Relaxed structures from a DFT study of these cases:
- an O vacancy with added N near the interface of monoclinic HfO2(001) on amorphous SiO2
- an O vacancy near the interface of monoclinic HfO2(001) on amorphous SiO2

They can include metastable forms and reference structures, such as a clean host or a free molecule. Learned potentials proposed many of the starting structures, and made any amorphous part.

A periodic cell (Hf50NO177Si39, charge +4, net moment 1 μB), relaxed in r2SCAN:
267
Lattice="11.4649 0 0 0.1224 11.5557 0 0 0 26.6217" pbc="T T T"
O 0.549 4.076 0.001
O 10.514 1.796 0.059
O 1.276 6.724 0.116
O 2.968 8.637 0.05
O 7.984 8.829 0.086
O 3.475 11.325 0.054
O 6.163 4.153 0.275
O 0.659 9.275 0.448
O 2.81 2.297 0.497
O 9.707 5.266 0.533
O 7.482 0.246 0.572
O 5.439 7.037 0.638
Hf 5.713 11.389 0.636
Hf 10.039 9.001 0.926
Hf 3.578 6.832 1.077
Hf 0.807 2.22 1.156
Hf 7.788 4.479 1.18
Hf 9.153 0.765 1.34
Hf 4.756 3.176 1.357
Hf 2.449 10.112 1.495
Hf 0.154 5.54 1.557
Hf 6.848 7.958 1.599
O 1.226 0.301 1.739
O 8.343 2.678 1.777
O 3.727 4.937 1.808
O 5.911 9.709 1.876
O 10.729 7.345 1.983
O 5.512 1.452 2.357
O 7.784 6.156 2.419
O 10.169 10.678 2.366
O 0.962 3.772 2.502
O 3.322 8.363 2.547
O 10.862 1.744 2.702
O 8.65 8.64 2.679
O 3.905 10.956 2.748
O 6.345 4.015 2.795
O 1.754 6.274 2.778
O 8.161 0.538 3.228
O 3.547 2.833 3.182
O 10.373 5.103 3.194
O 1.287 9.728 3.23
O 5.837 7.509 3.389
Hf 7.193 2.283 3.626
Hf 0.383 11.55 3.601
Hf 2.686 4.603 3.674
Hf 9.544 6.967 3.658
Hf 4.898 9.344 3.709
Hf 4.015 1.053 3.98
Hf 8.71 10.297 4.032
Hf 10.92 3.338 4.097
Hf 6.373 5.67 4.132
Hf 1.803 7.94 4.1
O 1.986 0.772 4.398
O 6.705 9.973 4.449
O 8.92 3.004 4.49
O 11.274 7.547 4.548
O 4.388 5.251 4.606
O 5.896 1.322 5.01
O 10.588 10.543 5.003
O 1.345 3.644 5.076
O 8.27 5.928 5.093
O 3.694 8.23 5.148
O 11.203 1.472 5.303
O 8.996 8.394 5.339
O 4.421 10.727 5.325
O 6.666 3.785 5.359
O 2.13 6.082 5.416
O 3.623 2.15 5.857
O 10.555 4.423 5.907
O 1.404 9.006 5.883
O 8.318 11.346 5.854
O 6.012 6.694 5.958
Hf 1.636 1.735 6.247
Hf 8.575 4.032 6.283
Hf 10.893 8.671 6.276
Hf 6.33 10.962 6.256
Hf 4.007 6.39 6.363
Hf 9.944 0.439 6.636
Hf 5.383 2.716 6.645
Hf 0.833 5.059 6.725
Hf 7.75 7.377 6.738
Hf 3.146 9.677 6.709
O 2.183 11.466 7.032
O 6.806 9.17 7.126
O 9.11 2.264 7.163
O 11.392 6.886 7.196
O 4.848 4.76 7.493
O 6.204 1.046 7.614
O 10.9 10.317 7.601
O 1.693 3.384 7.7
O 8.528 5.628 7.825
O 4.021 7.984 7.759
O 0.139 1.305 7.931
O 7.083 3.455 7.862
O 4.81 10.526 7.922
O 2.546 5.866 8.025
O 9.395 8.211 8.012
O 8.786 0.072 8.43
O 4.276 2.467 8.471
O 6.544 7.028 8.543
O 2.042 9.323 8.494
O 11.107 4.697 8.588
Hf 7.962 1.865 8.899
Hf 6.538 5.088 8.883
Hf 10.342 6.56 8.927
Hf 5.682 8.849 8.919
Hf 1.098 11.119 8.854
Hf 3.271 4.175 9.026
Hf 4.694 0.632 9.251
Hf 0.132 2.877 9.346
Hf 9.355 9.907 9.276
Hf 2.544 7.593 9.414
O 2.71 0.283 9.642
O 0.603 7.135 9.81
O 7.424 9.461 9.763
O 9.654 2.371 9.929
O 5.025 4.765 10.122
O 6.576 0.911 10.221
O 11.223 10.072 10.159
O 1.955 3.162 10.314
O 4.469 7.685 10.435
O 0.443 0.945 10.536
O 7.432 3.388 10.518
O 5.142 10.233 10.507
O 2.758 5.569 10.691
O 7.41 5.928 10.826
O 9.779 7.499 10.797
O 4.302 1.679 11.035
O 2.128 8.781 11.109
O 8.946 11.03 11.054
O 11.163 3.93 11.215
Hf 2.299 1.182 11.523
Hf 7.039 10.505 11.587
Hf 9.233 3.401 11.728
Hf 0.15 8.157 11.667
Hf 6.1 2.286 11.768
Hf 4.448 5.888 11.78
N 6.755 6.23 11.834
Hf 10.746 11.436 11.823
Hf 3.877 9.439 11.928
Hf 1.459 4.527 12.101
O 3.002 11.098 12.297
O 7.606 8.866 12.43
O 4.962 3.894 12.599
O 1.387 6.778 12.578
O 10.864 9.687 12.628
Hf 8.613 7.237 12.731
O 7.167 0.695 12.833
O 9.594 1.648 12.831
O 2.514 2.854 12.851
O 9.317 5.066 12.915
O 3.888 7.653 13.043
O 0.66 0.588 13.117
O 7.589 3.072 13.097
O 5.441 10.485 13.083
O 3.152 5.356 13.375
O 10.555 7.099 13.458
O 4.772 1.577 13.57
Si 3.955 3.047 13.616
Si 8.176 1.669 13.706
O 0.347 4.647 13.692
Si 2.581 6.862 13.682
Si 10.512 5.522 14.021
Si 5.008 0.031 14.249
O 1.499 9.788 14.271
Si 0.783 11.279 14.488
O 8.1 6.969 14.575
O 10.705 11.03 14.976
O 3.85 11.065 15.025
O 3.787 3.438 15.121
O 2.145 7.39 15.124
O 8.158 1.639 15.307
O 6.113 0.223 15.387
O 10.216 5.234 15.576
Si 1.525 8.824 15.604
O 1.462 0.401 15.726
O 8.901 9.182 15.706
Si 8.25 7.71 16.002
O 11.466 8.744 16.099
Si 10.297 9.887 16.085
Si 6.829 1.366 16.281
Si 2.88 11.146 16.314
O 5.941 2.721 16.412
Si 4.555 3.576 16.542
O 6.78 7.812 16.595
O 2.453 9.613 16.677
O 4.765 5.157 16.77
Si 10.266 5.777 17.124
O 9.142 6.938 17.114
O 0.257 6.404 17.435
O 3.429 0.368 17.534
O 10.232 10.595 17.508
O 3.507 3.001 17.607
O 7.147 0.793 17.741
O 4.533 7.716 17.698
Si 6.017 8.363 17.893
O 6.241 9.951 17.874
Si 4.23 6.136 17.963
O 2.665 5.927 18.178
O 10.014 4.671 18.302
Si 3.053 1.688 18.421
O 1.474 1.645 18.724
Si 1.229 6.363 18.734
Si 6.991 11.087 18.759
Si 10.037 10.671 19.108
O 5.057 5.669 19.269
O 6.579 7.821 19.321
O 8.434 10.679 19.38
O 1.325 7.795 19.459
O 10.673 0.441 19.606
O 3.947 1.694 19.744
Si 10.739 4.42 19.769
O 0.643 5.281 19.775
O 10.746 9.412 19.843
Si 0.387 1.491 19.927
O 5.937 11.373 19.938
O 11.098 2.894 20.082
Si 6.146 6.492 20.126
O 7.425 5.565 20.389
Si 0.734 8.947 20.401
O 1.811 10.171 20.422
Si 4.802 0.769 20.745
O 9.823 4.893 21.015
O 1.212 1.032 21.265
O 5.803 1.717 21.574
Si 8.346 5.037 21.6
O 5.438 6.838 21.556
Si 2.196 11.241 21.594
O 3.803 11.52 21.622
O 5.183 4.207 22.033
O 0.572 8.451 21.951
O 7.734 3.608 22.128
Si 6.243 3.023 22.376
Si 5.027 5.707 22.622
O 8.315 6.148 22.808
O 1.689 10.584 23.015
O 3.539 5.869 23.201
Si 0.756 9.275 23.324
O 6.099 2.553 23.938
O 5.977 5.802 23.936
O 10.781 9.676 23.938
Si 7.376 6.561 24.061
O 10.2 0.604 24.268
O 1.657 4.591 24.28
O 7.11 8.129 24.282
O 11.174 2.937 24.375
Si 3.136 5.093 24.546
O 1.409 8.355 24.506
O 8.297 10.389 24.473
O 3.567 1.466 24.562
O 10.674 5.464 24.721
Si 9.843 10.688 24.746
Si 4.844 2.453 24.905
O 4.122 3.909 25.031
Si 0.276 4.303 25.005
Si 11.106 1.553 25.151
Si 7.295 9.397 25.267
O 8.112 6.009 25.427
O 1.16 1.09 25.653
O 5.96 10.172 25.712
O 3.186 6.137 25.807
Si 9.69 6.177 25.774
Si 2.796 1.103 25.938
O 10.193 7.669 26.01
Si 1.486 8.244 26.092
O 5.241 1.814 26.368
O 10.014 10.719 26.38

A periodic cell (Hf50NO177Si39, charge +2, net moment 1 μB), relaxed in r2SCAN:
267
Lattice="11.4649 0 0 0.1224 11.5557 0 0 0 26.6217" pbc="T T T"
O 0.519 4.077 0.024
O 10.47 1.84 0.07
O 2.881 8.634 0.067
O 7.933 8.858 0.111
O 3.427 11.31 0.07
O 1.175 6.726 0.194
O 6.107 4.148 0.274
O 2.761 2.284 0.487
O 0.586 9.304 0.478
O 7.436 0.265 0.599
O 9.651 5.287 0.554
Hf 5.665 11.403 0.64
O 5.482 6.994 0.736
Hf 3.567 6.779 0.898
Hf 9.992 9.021 0.943
Hf 0.763 2.239 1.178
Hf 7.721 4.51 1.195
Hf 4.689 3.184 1.343
Hf 9.109 0.799 1.361
Hf 2.393 10.094 1.512
Hf 0.129 5.585 1.554
O 3.589 4.907 1.735
Hf 6.824 8.001 1.66
O 1.171 0.311 1.75
O 8.285 2.709 1.786
O 5.837 9.729 1.873
O 10.632 7.364 1.996
O 5.46 1.461 2.35
O 10.113 10.706 2.38
O 0.904 3.775 2.517
O 7.748 6.168 2.463
O 3.28 8.356 2.55
O 10.801 1.76 2.714
O 8.61 8.679 2.709
O 6.279 4.044 2.797
O 1.653 6.276 2.827
O 3.836 10.968 2.762
O 3.517 2.852 3.201
O 10.329 5.126 3.236
O 1.225 9.733 3.241
O 8.125 0.573 3.261
O 5.882 7.585 3.487
Hf 0.201 0.003 3.604
Hf 7.123 2.308 3.639
Hf 2.619 4.626 3.656
Hf 9.493 6.976 3.68
Hf 4.823 9.351 3.717
Hf 3.96 1.056 3.986
Hf 10.856 3.361 4.11
Hf 6.317 5.694 4.146
Hf 1.769 7.941 4.093
Hf 8.65 10.319 4.056
O 1.918 0.788 4.39
O 6.645 10.039 4.442
O 8.85 3.038 4.5
O 4.318 5.395 4.467
O 11.222 7.569 4.557
O 5.848 1.317 5.016
O 10.535 10.549 5.027
O 1.294 3.647 5.082
O 8.225 5.929 5.141
O 3.639 8.246 5.149
O 11.132 1.474 5.319
O 4.362 10.728 5.335
O 6.593 3.781 5.361
O 2.059 6.083 5.412
O 8.93 8.393 5.356
O 3.567 2.063 5.867
O 10.494 4.405 5.949
O 1.357 9.011 5.891
O 8.273 11.319 5.911
O 5.961 6.595 6.048
Hf 1.576 1.736 6.243
Hf 8.489 4.052 6.299
Hf 3.93 6.359 6.35
Hf 10.84 8.688 6.268
Hf 6.274 10.966 6.264
Hf 9.895 0.44 6.673
Hf 5.293 2.733 6.659
Hf 0.783 5.062 6.728
Hf 3.101 9.665 6.711
Hf 7.704 7.348 6.77
O 2.129 11.461 7.032
O 4.37 4.534 7.136
O 6.73 9.126 7.098
O 8.979 2.256 7.15
O 11.36 6.909 7.207
O 6.198 1.054 7.645
O 10.87 10.312 7.628
O 1.615 3.374 7.693
O 4.004 7.965 7.758
O 0.081 1.314 7.945
O 6.971 3.587 7.937
O 8.588 5.63 7.866
O 4.783 10.518 7.922
O 2.445 5.917 8.037
O 9.359 8.224 8.001
O 8.807 0.092 8.511
O 4.23 2.413 8.498
O 2.011 9.316 8.499
O 11.103 4.736 8.621
O 6.604 7.002 8.651
Hf 7.89 1.864 8.889
Hf 3.253 4.172 8.926
Hf 10.351 6.603 8.931
Hf 5.674 8.814 8.916
Hf 1.078 11.131 8.852
Hf 4.683 0.598 9.258
Hf 6.918 5.123 9.26
Hf 9.376 9.87 9.322
Hf 0.105 2.903 9.357
Hf 2.54 7.583 9.406
O 2.689 0.258 9.659
O 7.412 9.487 9.74
O 5.022 4.854 9.835
O 9.596 2.478 9.903
O 0.606 7.114 9.866
O 6.574 0.828 10.244
O 11.255 10.115 10.186
O 1.944 3.18 10.3
O 4.478 7.68 10.401
O 0.423 0.994 10.543
O 7.337 3.302 10.534
O 5.134 10.205 10.505
O 2.83 5.565 10.657
O 9.788 7.759 10.741
O 8.14 5.692 10.896
O 4.299 1.632 11.045
O 2.145 8.812 11.106
O 8.962 10.969 11.117
O 11.158 3.967 11.246
Hf 2.295 1.195 11.518
Hf 4.592 5.88 11.608
N 6.962 6.001 11.583
Hf 7.055 10.451 11.592
Hf 9.201 3.476 11.738
Hf 0.178 8.199 11.689
Hf 6.103 2.174 11.785
Hf 10.758 11.467 11.83
Hf 3.872 9.458 11.922
Hf 1.508 4.563 12.049
O 3.02 11.129 12.328
O 7.569 8.777 12.41
O 5.003 3.862 12.466
O 1.474 6.798 12.545
Hf 8.594 7.146 12.615
O 10.96 9.748 12.672
O 9.61 1.679 12.81
O 2.539 2.874 12.826
O 7.211 0.644 12.868
O 3.996 7.656 12.99
O 0.682 0.621 13.13
O 7.568 3.045 13.098
O 9.393 4.939 13.111
O 5.459 10.5 13.079
O 3.278 5.35 13.276
O 10.588 7.056 13.315
Si 3.99 3.103 13.544
O 4.792 1.595 13.574
Si 2.702 6.845 13.608
Si 8.207 1.666 13.696
O 0.494 4.702 13.714
Si 10.626 5.529 14.033
Si 5.028 0.046 14.24
O 1.572 9.795 14.251
O 8.181 6.956 14.52
Si 0.828 11.274 14.472
O 3.895 11.05 15.041
O 10.762 11.024 14.997
O 3.875 3.487 15.059
O 2.251 7.379 15.059
O 8.2 1.635 15.304
O 6.13 0.236 15.387
Si 1.588 8.789 15.548
O 10.406 5.329 15.618
O 1.505 0.385 15.725
O 8.941 9.18 15.689
Si 8.297 7.695 15.94
O 11.511 8.682 16
Si 10.359 9.844 16.058
Si 6.87 1.365 16.27
Si 2.908 11.113 16.311
O 5.99 2.726 16.418
Si 4.595 3.57 16.5
O 6.817 7.785 16.532
O 2.473 9.576 16.662
O 4.777 5.148 16.76
O 9.169 6.953 17.1
Si 10.344 5.845 17.161
O 3.53 2.953 17.531
O 10.329 10.502 17.51
O 3.445 0.312 17.555
O 0.297 6.512 17.556
O 7.188 0.776 17.729
O 4.595 7.695 17.707
Si 6.095 8.319 17.861
O 6.328 9.908 17.86
Si 4.276 6.118 17.968
O 2.714 5.926 18.231
O 10.079 4.719 18.326
Si 3.102 1.666 18.399
O 1.531 1.653 18.738
Si 7.048 11.063 18.74
Si 1.294 6.376 18.822
Si 10.107 10.637 19.099
O 5.137 5.619 19.237
O 6.678 7.754 19.273
O 8.5 10.672 19.358
O 10.74 0.417 19.579
O 1.427 7.778 19.591
O 4.028 1.696 19.701
Si 10.783 4.422 19.795
O 0.701 5.261 19.826
Si 0.432 1.485 19.928
O 10.806 9.391 19.864
O 5.974 11.333 19.909
O 11.12 2.879 20.062
Si 6.221 6.442 20.1
O 7.488 5.508 20.39
Si 0.785 8.952 20.47
O 1.855 10.18 20.465
Si 4.865 0.764 20.716
O 9.869 4.87 21.053
O 1.245 1.038 21.278
O 5.905 1.697 21.512
O 5.484 6.807 21.505
Si 8.386 5.018 21.639
Si 2.243 11.257 21.631
O 3.85 11.552 21.611
O 5.249 4.173 21.963
O 0.578 8.493 22.017
O 7.782 3.592 22.188
Si 6.281 2.992 22.374
Si 5.038 5.667 22.56
O 8.322 6.162 22.809
O 3.535 5.791 23.071
O 1.744 10.598 23.052
Si 0.763 9.319 23.391
O 6.052 2.477 23.906
O 5.975 5.777 23.881
O 10.791 9.791 23.949
Si 7.356 6.559 24.061
O 10.108 0.684 24.298
O 1.665 4.722 24.337
O 7.076 8.125 24.297
O 11.232 2.972 24.38
Si 3.192 5.162 24.527
O 8.277 10.375 24.472
O 3.515 1.402 24.559
O 1.336 8.363 24.567
O 10.642 5.47 24.751
Si 9.803 10.746 24.773
Si 4.783 2.415 24.874
O 4.082 3.86 24.93
Si 0.299 4.353 25.034
Si 11.071 1.6 25.167
Si 7.263 9.4 25.282
O 8.078 5.994 25.42
O 1.103 1.06 25.655
O 3.454 6.213 25.675
O 5.932 10.194 25.699
Si 9.653 6.191 25.795
Si 2.738 1.077 25.945
O 10.112 7.703 26.003
Si 1.382 8.202 26.163
O 5.188 1.81 26.351
O 9.962 10.766 26.4

A periodic cell (Hf50NO177Si39, charge +1, net moment 2 μB), relaxed in r2SCAN:
267
Lattice="11.4649 0 0 0.1224 11.5557 0 0 0 26.6217" pbc="T T T"
O 0.526 4.064 0.028
O 10.477 1.824 0.077
O 2.881 8.626 0.073
O 7.936 8.845 0.114
O 3.435 11.3 0.074
O 1.171 6.716 0.19
O 6.113 4.146 0.27
O 2.767 2.275 0.492
O 9.654 5.273 0.543
O 0.586 9.293 0.488
O 7.441 0.243 0.602
O 5.468 6.999 0.731
Hf 5.667 11.393 0.661
Hf 3.557 6.768 0.919
Hf 9.994 9.006 0.957
Hf 0.768 2.219 1.19
Hf 7.729 4.489 1.195
Hf 9.113 0.779 1.373
Hf 4.7 3.178 1.355
Hf 2.396 10.081 1.527
Hf 0.133 5.569 1.562
O 3.596 4.892 1.739
Hf 6.822 7.982 1.663
O 1.178 0.296 1.757
O 8.284 2.683 1.774
O 5.843 9.718 1.878
O 10.633 7.346 1.991
O 5.462 1.441 2.346
O 7.742 6.154 2.437
O 10.119 10.683 2.383
O 0.91 3.756 2.522
O 3.281 8.341 2.554
O 10.804 1.737 2.716
O 8.611 8.658 2.719
O 6.28 4.021 2.79
O 1.662 6.26 2.824
O 3.844 10.955 2.763
O 3.532 2.841 3.214
O 10.335 5.109 3.228
O 8.129 0.549 3.266
O 1.236 9.721 3.258
O 5.877 7.566 3.481
Hf 7.124 2.285 3.643
Hf 0.325 11.544 3.627
Hf 2.615 4.608 3.679
Hf 9.495 6.956 3.688
Hf 4.825 9.337 3.726
Hf 3.961 1.041 4.002
Hf 10.864 3.341 4.119
Hf 6.311 5.676 4.143
Hf 1.765 7.921 4.111
Hf 8.659 10.296 4.074
O 1.924 0.778 4.393
O 6.647 10.012 4.447
O 8.852 3.024 4.466
O 4.313 5.377 4.474
O 11.22 7.547 4.56
O 5.852 1.297 5.014
O 10.539 10.536 5.032
O 1.304 3.624 5.087
O 8.21 5.913 5.085
O 3.642 8.234 5.152
O 11.138 1.455 5.32
O 6.588 3.759 5.347
O 4.362 10.712 5.335
O 2.054 6.067 5.419
O 8.943 8.371 5.377
O 3.578 2.038 5.888
O 10.496 4.365 5.941
O 1.356 8.961 5.914
O 8.271 11.284 5.92
O 5.956 6.575 6.049
Hf 1.577 1.729 6.261
Hf 8.485 4.026 6.28
Hf 10.848 8.608 6.328
Hf 6.271 10.943 6.276
Hf 3.923 6.346 6.364
Hf 9.901 0.4 6.681
Hf 5.304 2.723 6.673
Hf 3.101 9.647 6.724
Hf 0.762 5.056 6.769
Hf 7.699 7.335 6.76
O 2.123 11.438 7.026
O 8.964 2.215 7.113
O 4.381 4.525 7.146
O 6.706 9.104 7.099
O 11.297 6.844 7.235
O 6.198 1.033 7.64
O 10.868 10.264 7.639
O 1.644 3.354 7.707
O 8.557 5.623 7.717
O 3.997 7.947 7.767
O 0.085 1.291 7.938
O 7.006 3.578 7.925
O 4.773 10.505 7.924
O 2.445 5.907 8.042
O 9.337 8.17 8.059
O 8.826 0.068 8.517
O 4.275 2.422 8.526
O 1.997 9.297 8.499
O 11.121 4.704 8.619
O 6.661 7.008 8.703
Hf 7.908 1.838 8.881
Hf 5.668 8.789 8.932
Hf 1.075 11.115 8.86
Hf 3.313 4.187 8.958
Hf 10.223 6.511 9.07
Hf 4.688 0.584 9.265
Hf 7.078 5.114 9.264
Hf 0.138 2.888 9.359
Hf 2.486 7.563 9.421
Hf 9.383 9.827 9.352
O 2.691 0.25 9.654
O 7.392 9.528 9.719
O 9.601 2.464 9.87
O 5.109 4.916 9.887
O 0.527 7.115 9.897
O 6.575 0.826 10.241
O 11.262 10.125 10.203
O 1.99 3.159 10.298
O 8.82 5.403 10.368
O 4.423 7.698 10.412
O 0.434 0.996 10.536
O 7.282 3.303 10.498
O 5.124 10.209 10.501
O 2.79 5.556 10.63
O 9.736 7.902 10.79
O 4.302 1.614 11.057
O 2.125 8.838 11.101
O 8.957 10.951 11.131
O 11.205 3.911 11.245
Hf 2.297 1.194 11.517
Hf 9.168 3.672 11.576
Hf 4.544 5.902 11.648
Hf 7.043 10.478 11.576
Hf 0.166 8.276 11.706
Hf 6.104 2.2 11.775
Hf 10.736 11.544 11.835
N 6.736 6.192 11.889
Hf 3.866 9.456 11.916
Hf 1.502 4.557 12.043
O 3.023 11.127 12.338
O 7.476 8.752 12.355
O 4.973 3.858 12.49
O 1.465 6.834 12.528
Hf 8.6 7.169 12.541
O 10.965 9.831 12.701
O 9.631 1.683 12.779
O 2.519 2.87 12.838
O 7.2 0.699 12.853
O 7.608 3.11 13.016
O 3.963 7.682 13.021
O 0.703 0.65 13.125
O 9.372 5.035 13.069
O 5.465 10.51 13.07
O 3.238 5.369 13.294
O 10.601 7.116 13.301
O 4.769 1.588 13.597
Si 8.241 1.735 13.629
Si 3.97 3.082 13.553
Si 2.662 6.865 13.615
O 0.469 4.743 13.697
Si 10.613 5.588 14.002
Si 5.036 0.041 14.237
O 1.568 9.807 14.258
O 8.226 7.077 14.482
Si 0.84 11.298 14.458
O 10.787 11.079 15.032
O 3.842 3.49 15.064
O 2.209 7.386 15.074
O 3.934 11.001 15.063
O 8.185 1.708 15.249
O 6.149 0.241 15.374
O 10.383 5.37 15.59
Si 1.565 8.805 15.554
O 1.548 0.41 15.696
O 8.926 9.27 15.751
Si 8.311 7.762 15.925
O 11.487 8.713 16.007
Si 10.367 9.903 16.081
Si 6.883 1.393 16.225
Si 2.921 11.112 16.304
O 5.972 2.734 16.409
Si 4.578 3.575 16.492
O 6.825 7.799 16.52
O 2.448 9.59 16.675
O 4.764 5.155 16.752
Si 10.339 5.882 17.131
O 9.178 7.004 17.084
O 3.518 2.966 17.537
O 0.301 6.531 17.528
O 10.382 10.553 17.541
O 3.45 0.319 17.553
O 7.213 0.798 17.687
O 4.599 7.709 17.688
Si 6.098 8.335 17.843
O 6.331 9.924 17.845
Si 4.271 6.135 17.952
O 2.711 5.955 18.231
O 10.076 4.754 18.303
Si 3.093 1.67 18.391
O 1.521 1.64 18.731
Si 7.051 11.095 18.703
Si 1.286 6.412 18.802
Si 10.106 10.671 19.119
O 5.128 5.636 19.225
O 6.667 7.771 19.265
O 8.494 10.699 19.343
O 10.72 0.451 19.633
O 1.412 7.82 19.563
O 4.007 1.715 19.703
Si 10.778 4.454 19.771
O 0.686 5.31 19.817
Si 0.434 1.509 19.935
O 10.79 9.422 19.897
O 5.973 11.373 19.87
O 11.142 2.917 20.041
Si 6.208 6.459 20.091
O 7.474 5.522 20.379
Si 0.779 8.978 20.471
O 1.845 10.21 20.462
Si 4.862 0.782 20.7
O 9.855 4.881 21.03
O 1.258 1.069 21.283
O 5.902 1.71 21.501
O 5.471 6.815 21.499
O 3.734 0.002 21.599
Si 8.377 5.031 21.625
Si 2.245 11.278 21.631
O 5.241 4.181 21.961
O 0.602 8.498 22.014
O 7.774 3.606 22.178
Si 6.274 3.001 22.372
Si 5.034 5.675 22.56
O 8.321 6.178 22.791
O 1.748 10.611 23.049
O 3.534 5.8 23.081
Si 0.772 9.326 23.393
O 6.054 2.474 23.899
O 5.984 5.782 23.87
O 10.792 9.789 23.936
Si 7.363 6.566 24.054
O 10.115 0.675 24.304
O 1.671 4.702 24.336
O 7.076 8.128 24.296
O 11.234 2.961 24.387
Si 3.194 5.157 24.535
O 8.281 10.369 24.477
O 3.521 1.398 24.564
O 1.342 8.374 24.572
O 10.655 5.463 24.749
Si 9.808 10.736 24.778
Si 4.79 2.41 24.88
O 4.093 3.857 24.919
Si 0.306 4.341 25.041
Si 11.079 1.589 25.176
Si 7.265 9.399 25.293
O 8.091 5.991 25.4
O 1.111 1.046 25.654
O 3.448 6.203 25.686
O 5.933 10.191 25.704
Si 9.662 6.185 25.792
Si 2.747 1.067 25.953
O 10.117 7.698 25.997
Si 1.382 8.196 26.17
O 5.197 1.806 26.353
O 9.971 10.749 26.401
